DFT results

crystal; case; functional; remark; infrared intensity (per cell, field normal to the surface) [km/mol]
H-covered Si(001)-2×1; "band of the scissor of GeH2 bonded to two Si (one mode per cell) at the reacting site before the step H* + H* → H2(g) (with both atoms from the first of two neighbouring top atoms that aren't dimerised (SiH-H and GeH-H); each site atom also has an outer H), 2.4 nm² cell"; rev-vdW-DF2; not checked against measurements; 6.8